{"compound": "ferroelectric orthorhombic HfO₂", "system": "hafnium-site vacancy neighboring a fluorine atom occupying an oxygen lattice site (V_{Hf}–F_{O})", "method": "HSE06 hybrid DFT", "remark": "F_O–v_Hf(-5) may not be converged; F_O–v_Hf can rearrange into a lower defect; shallow levels aren't counted", "lowest charge at which the defect is stable [e]": -5}